Calculated properties

unsaturated bond on a Si atom bonded to three N atoms, close to the interface of Si3N4 on GaN(1-100), 5.0 Å into the amorphous Si3N4 from interface 2, total charge 0, reaction: Si• + H2 → Si-H + H by HSE06 hybrid DFT (remark: one path at one site in one model; the bonds that change differ from those named; the released atom ends up bonded, not free; an end point may not be fully relaxed; not checked against measurements) -> activation barrier in the forward direction 0.43 eV
ordinary Hf–O bond in the vicinity of the interface of amorphous HfO2 on amorphous SiO2, 2.1 Å into the amorphous HfO2 from interface 1, total charge 0, reaction: among the atoms of Hf-O + NH3, a step that breaks Hf-O, Hf-O, Hf-O, Hf-O, Hf-O, Hf-O, Hf-O and N-H and forms Hf-O, Hf-N, Hf-O and O-H by RPBE (remark: one path at one site in one model; a more direct path may be much lower; an end point may not be fully relaxed; more than one step, with one saddle converged; not checked against measurements) -> activation barrier in the forward direction 2.55 eV, Ea,rev 0.02 eV
a Si dangling bond (backed by two N and one O) near the interface of Si2N2O on Si(001), 3.5 Å into the amorphous Si2N2O from interface 1, total charge 0, reaction: Si-H + H′2 → Si-H′ + HH′ by HSE06 hybrid DFT (remark: one path at one site in one model; not checked against measurements) -> activation barrier in the forward direction 2.01 eV, Ea,rev 2.58 eV, reaction energy, ΔE -0.58 eV
dangling bond on a silicon atom with two Si and one O nearest neighbors, in the vicinity of the HfO2/Si(001) interface, 0.6 Å into the Si from interface 2, the lower (001) face of Si against HfO2, total charge +1, reaction: Si-H + H on an anion → bare Si + H2 by HSE06 hybrid DFT (remark: one path at one site in one model; the reactants have a lower arrangement; this method missed its lab check) -> activation barrier in the forward direction 1.60 eV, reaction energy, ΔE 1.52 eV
regular Al-O bond near the interface of Al2O3 on As-terminated In0.5Ga0.5As(001), 1.0 Å into the amorphous Al2O3 from interface 1, the upper As-terminated (001) face of In0.5Ga0.5As against Al2O3, total charge 0, reaction: Al-O + H2 → Al-H + H-O by HISS (remark: one path at one site in one model; the bonds that change differ from those named; not checked against measurements) -> activation barrier in the forward direction 2.14 eV, Ea,rev 0.21 eV, reaction energy, ΔE 1.93 eV
a regular Si-O bond near the interface of nitrided SiO2 on 4H-SiC(11-20), 0.7 Å into the amorphous SiO2 from interface 1, total charge 0, reaction: Si-O + H2 → Si-H + H-O by HSE06 hybrid DFT (remark: one path at one site in one model; not checked against measurements) -> activation barrier in the forward direction 2.41 eV, Ea,rev 0.60 eV, reaction energy, ΔE 1.81 eV
ordinary In–O bond in the vicinity of the interface of amorphous HfO2 on amorphous In3GaZn2O8, 2.3 Å into the amorphous In3GaZn2O8 from interface 1, total charge 0, reaction: among the atoms of In-O + HF, a step that breaks O-H and forms O-H by r2SCAN+rVV10 (remark: one path at one site in one model; a more direct path may be much lower; not checked against measurements) -> activation barrier in the forward direction 1.51 eV, Ea,rev 1.11 eV
near-interface Si dangling bond (back bonds: 2 N, 1 O) in Si4O5N2 on Si(001), 1.9 Å into the amorphous Si4O5N2 from interface 1, total charge 0, reaction: Si-H → bare Si + H on a nearby anion by RPBE (remark: one path at one site in one model; not checked against measurements) -> activation barrier in the forward direction 3.07 eV, Ea,rev 0.57 eV, reaction energy, ΔE 2.50 eV
HfO2/SiO2 bilayer on Si(110), Si dangling bond (backed by three Si, a centre of the Pb family) near the interface, 0.9 Å into the Si from interface 1, the upper (110) face of Si against SiO2, total charge 0, reaction: Si• + H2 → Si-H + H by HSE06 hybrid DFT (remark: one path at one site in one model; the released atom ends up bonded, not free; this method missed its lab check) -> activation barrier in the forward direction 1.36 eV, Ea,rev 0.98 eV, reaction energy, ΔE 0.38 eV
•Si≡Si3 defect near the Al2O3/Si(001) interface, 0.5 Å into the Si from interface 2, the lower (001) face of Si against Al2O3, total charge +1, reaction: Si-H + H on an anion → bare Si + H2 by r2SCAN meta-GGA (remark: one path at one site in one model; the same calculation in HSE06 missed its lab check) -> activation barrier in the forward direction 1.83 eV, Ea,rev 0.22 eV, reaction energy, ΔE 1.61 eV
near-interface oxygen vacancy in the a-Al2O3/ZnO(11-20) stack, 2.1 Å into the amorphous Al2O3 from interface 1, total charge +1, reaction: H in the O vacancy → the vacancy + H on a nearby anion by HISS (remark: one path at one site in one model; an end point may not be fully relaxed; not checked against measurements) -> activation barrier in the forward direction 2.98 eV
near-interface regular oxygen atom, a-Al2O3 on a-InGaZn4O7, 5.1 Å into the amorphous Al2O3 from interface 2, total charge +1, reaction: O-H → H on another O, sought towards the channel's middle by HSE06 hybrid DFT (remark: one path at one site in one model; not checked against measurements) -> activation barrier in the forward direction 1.61 eV
V_O near the orthorhombic Hf0.5Zr0.5O2(100)/amorphous SiO2 interface, 1.8 Å into the orthorhombic Hf0.5Zr0.5O2 from interface 1, total charge +1, reaction: H in the O vacancy → the vacancy + H on a nearby anion by HSE06 hybrid DFT (remark: one path at one site in one model; not checked against measurements) -> activation barrier in the forward direction 3.01 eV, Ea,rev 0.34 eV, reaction energy, ΔE 2.67 eV
host O atom near the interface of a-SiO2 on a-InGaZnO4 (model 2), 6.4 Å into the amorphous InGaZnO4 from interface 2, total charge +1, reaction: O-H → H on another O, sought towards the channel's middle by HSE06 hybrid DFT (remark: one path at one site in one model; may include a change elsewhere in the stack; not checked against measurements) -> activation barrier in the forward direction 0.13 eV
SiO2 on Si(001) (model 2), Si dangling bond (backed by three Si, a centre of the Pb family) near the interface, 1.2 Å into the Si from interface 2, total charge 0, reaction: Si• + H2 → Si-H + H by RPBE (remark: one path at one site in one model; the released atom ends up bonded, not free; the same calculation in HSE06 missed its lab check) -> activation barrier in the forward direction 0.34 eV, Ea,rev 0.44 eV, reaction energy, ΔE -0.10 eV
an O vacancy near the interface of amorphous Al2O3 on amorphous InGaZnO4, 5.1 Å into the amorphous Al2O3 from interface 1, total charge +2, reaction: H in the O vacancy + H on a nearby anion → the vacancy + H2 by HSE06 hybrid DFT (remark: one path at one site in one model; not checked against measurements) -> activation barrier in the forward direction 1.75 eV, Ea,rev 0.47 eV, reaction energy, ΔE 1.28 eV
Si₂Ge≡Ge• centre near the SiO2/relaxed Si0.5Ge0.5(001) interface, 0.9 Å into the Si0.5Ge0.5 from interface 1, total charge 0, reaction: Ge• + H2 → Ge-H + H by r2SCAN+rVV10 (remark: one path at one site in one model; the released atom ends up bonded, not free; the same calculation in HSE06 missed its lab check) -> activation barrier in the forward direction 1.36 eV, Ea,rev 1.17 eV, reaction energy, ΔE 0.18 eV
an O vacancy near the interface of amorphous ZrO2 on amorphous SiO2, 1.5 Å into the amorphous SiO2 from interface 1, total charge +1, reaction: H in the O vacancy → the vacancy + H on a nearby anion by r2SCAN meta-GGA (remark: one path at one site in one model; may include a change elsewhere in the stack; not checked against measurements) -> activation barrier in the forward direction 2.51 eV, Ea,rev 0.43 eV, reaction energy, ΔE 2.08 eV
Si dangling bond backed by three Si atoms near the interface of SiO2 on Si0.75Ge0.25(001) under strain to Si, 0.8 Å into the Si0.75Ge0.25 from interface 2, total charge 0, reaction: Si-H + HF → Si-F + H2 by HISS (remark: one path at one site in one model; not checked against measurements) -> activation barrier in the forward direction 1.66 eV, Ea,rev 1.95 eV, reaction energy, ΔE -0.29 eV
an N dangling bond (backed by two Si) near the interface of Si3N4 on Si(001), 1.6 Å into the amorphous Si3N4 from interface 1, total charge +1, reaction: among the atoms of N-H + H on an anion, a step that breaks Si-Si, N-H and N-H and forms Si-N, Si-H and N-H by HISS (remark: one path at one site in one model; a more direct path may be much lower; more than one step, with one saddle converged; a lower spin state wasn't relaxed; not checked against measurements) -> activation barrier in the forward direction 4.20 eV, Ea,rev 4.80 eV
O vacancy near the interface of amorphous Al2O3 on bixbyite In2O3(001), 4.8 Å into the bixbyite In2O3 from interface 2, total charge 0, reaction: the O vacancy + H2 → 2 H on its cations by HISS (remark: one path at one site in one model; not checked against measurements) -> activation barrier in the forward direction 0.71 eV, Ea,rev 1.73 eV, reaction energy, ΔE -1.02 eV
oxygen vacancy near the a-HfO2/a-Al2O3 interface, 0.9 Å into the amorphous HfO2 from interface 1, total charge 0, reaction: among the atoms of the O vacancy + H2, a step that breaks Hf-H, Hf-H and Al-H and forms Hf-H, Hf-H and Al-H by HSE06 hybrid DFT (remark: one path at one site in one model; a more direct path may be much lower; not checked against measurements) -> activation barrier in the forward direction 1.72 eV, Ea,rev 1.72 eV
ordinary Zn–O bond in the vicinity of the interface of amorphous HfO2 on amorphous InGaZnO4, 0.4 Å into the amorphous HfO2 from interface 1, total charge 0, reaction: Zn-O + H2 → Zn-H + H-O by RPBE (remark: one path at one site in one model; the reactants have a lower arrangement; not checked against measurements) -> activation barrier in the forward direction 0.64 eV
V_O defect in the vicinity of the interface between Al2O3 and the Ga-terminated (001) surface of GaAs, 1.1 Å into the amorphous Al2O3 from interface 1, the upper cation-terminated (001) face of GaAs against Al2O3, total charge +1, reaction: H in the O vacancy → the vacancy + H on a nearby anion by HISS (remark: one path at one site in one model; not checked against measurements) -> activation barrier in the forward direction 1.51 eV, Ea,rev 0.70 eV, reaction energy, ΔE 0.81 eV